Rb4Cu3AuO8 (Cm) by r2SCAN (remark: doubtful) → hole mass (harmonic mean over directions) 2.494 m_e
monoclinic O₄SiSn (Pc, no. 7) by PBEsol (remark: doubtful) → hole mass (harmonic mean over directions) 2.917 m_e